Simulation summary

Task: estimate the r2SCAN+rVV10 result for CsSmMnSe3 (Cmcm).
Answer: modulus of rigidity 17 GPa and tensile modulus 43 GPa

Q: What does DFT-r2SCAN give for Ta6O (tantalum oxide) (C2/m, No. 12)?
A: The atomic volume is 16 Å3/atom.

Q: What does Meep, on r2SCAN with the gap of HSE06 give for cubic perovskite KO3Os?
A: The WGP ER (λ = 193 nm) is 5.8 dB and the wire-grid polarizer transmittance at 193 nm is 39 %.

Task: estimate the Boltzmann equation in r2SCAN result for CuHg2AlS4 (copper mercury aluminum sulfide) (I-42m, No. 121) (temperature: 300).
Answer: mean phonon thermal conductivity at 300 K calculated with the r2SCAN functional 0.868 W/m·K, lattice thermal conductivity along the least conductive direction at 300 K (BTE, r2SCAN) 0.59 W/m·K, lattice thermal conductivity anisotropy ratio κ_max/κ_min at 300 K (BTE, r2SCAN) 1.70, ⟨Γ/ω⟩ (phonon BTE, r2SCAN, 300 K) 6.23 % and proportion of κL due to wave-like phonon tunnelling at 300 K (Boltzmann equation, r2SCAN) 16.07 %

Task: estimate the r2SCAN, harmonic result for MnNi5As (manganese nickel arsenide) (P4/mmm, No. 123).
Answer: ω_max (r2SCAN) 332 1/cm, lowest cell-doubling phonon frequency (r2SCAN, negative if imaginary) 78 1/cm, first phonon band gap edge ratio from r2SCAN (upper/lower, 1 when there is no gap) 1 and r2SCAN harmonic volumetric specific heat at 298 K 3.172 MJ/(m³·K)

Q: What does DFT-r2SCAN give for CI3Th2 (C2/m, No. 12)?
A: The E_f is -1.2 eV atom⁻¹.

Task: estimate the Meep, on r2SCAN result for NdCrB4 (neodymium chromium boride) (Pbam, No. 55).
Answer: WGP ER (λ = 365 nm) 28.7 dB and wire-grid polarizer transmittance at 365 nm 65 %

Task: estimate the DFT-r2SCAN result for Hf3AlB8 (P6/mmm).
Answer: bulk modulus B0 234 GPa

Task: estimate the r2SCAN+rVV10 result for S2SbSc4 (C2/m, No. 12).
Answer: atomic volume 22 Å3/atom

Q: What does DFT-r2SCAN give for the Mg-Ni-Al compound MgNi4Al3 (R-3m, No. 166)?
A: The atomic volume is 12 Å3/atom.

Q: What does r2SCAN, with independent particles give for GdRu3B2 (P6/mmm)?
A: The film extinction coefficient at 248 nm is 2.18 and the optical constant n of the film at a wavelength of 248 nm is 1.91.

Q: What does AMSET without the carriers' screening of phonons (r2SCAN's bands fitted to HSE06's, with spin-orbit coupling) give for rock-salt calcium polonide (temperature: 300, bands: hse06, carriers: holes, doping: 19)?
A: The Seebeck coefficient calculated with AMSET at 300 K and a hole concentration of 10¹⁹ cm⁻³ is 205 μV K⁻¹, the AMSET power factor S²σ at optimal hole doping at 300 K is 4.3 μW/(cm K²), the peak thermoelectric power factor (PF) for holes along the most favorable axis calculated with AMSET at 300 K is 4.3 μW/(cm K²), the ratio of the maximum p-type power factor along the best axis to the worst-axis power factor at the same carrier concentration (AMSET, 300 K) is 1.0 and the p-type zT_max at 300 K for an assumed κ_lat is 0.11.